DFT results

Formula; Space group; Functional; Remark; Magnetic moment [μB per atom]
Sc4AlN4; I4/mmm; DFT (PBEsol); -; 0.00
MnO3Pb; P6_3/mmc; r²SCAN+U; -; 0.00
Ni2O3; R-3m; r²SCAN+U; -; 0.00
NNbO; Pbca; r²SCAN+rVV10; -; 0.00
CaCrO12P3Ti; R3c; r²SCAN+U; -; 0.00
half-Heusler HfIrSb; F-43m; r2SCAN meta-GGA; -; 0.00
orthorhombic BaNi2P4; -; r2SCAN meta-GGA; -; 0.00
AlGa2P3; P3m1; r2SCAN meta-GGA; -; 0.00
MnN; P6_3mc; r2SCAN meta-GGA; the magnetic order is undecided; 0.00
Mg2Ni3O8; P6_3mc; r²SCAN+U; -; 0.00
O6Ru2Sr; P-31m; r2SCAN meta-GGA; -; 0.00
CaSn4Te5; I4/m; r²SCAN+rVV10; -; 0.00
ordered Sn0.5Si0.5O2; P2_1; r2SCAN meta-GGA; -; 0.00
Pt5Si3; C2/m; r2SCAN meta-GGA; -; 0.00
Cu2MnNiO4; C2/c; r2SCAN meta-GGA; -; 0.00
AlMg2Na2O12P3; Iba2; r2SCAN meta-GGA; -; 0.00
Br2Ca2FH; P4_2/nmc; r²SCAN+rVV10; -; 0.00
Hf2IrRh; Cmcm; DFT-LDA; -; 0.00
Ca2O4Ti; I4/mmm; B3LYP; -; 0.00
O6Ru2Ti; P2_1/c; r2SCAN meta-GGA; -; 0.00
Al9BBeO16; R3m; r2SCAN meta-GGA; -; 0.00
C2HfLu; R-3m; r2SCAN meta-GGA; -; 0.00
Bi2O2Te; I4/mmm; r2SCAN meta-GGA; -; 0.00
ClCu2S; Pmn2_1; r2SCAN meta-GGA; -; 0.00
BLiS4Si; I-4; r2SCAN meta-GGA; -; 0.00
Bi2O10Se3; C2/c; HSE06 hybrid DFT; -; 0.00
Ba(N3)F; P4/nmm; HSE06 hybrid DFT; -; 0.00
InOs2Ta; Fm-3m; r²SCAN+rVV10; -; 0.00
Se2SnY2; P4/nmm; rev-vdW-DF2; -; 0.00
PPb; Pmma; r2SCAN meta-GGA; -; 0.00
C4OTa3Ti2; R-3m; r2SCAN meta-GGA; -; 0.00
Al2Ge2O7; P-1; r2SCAN meta-GGA; -; 0.00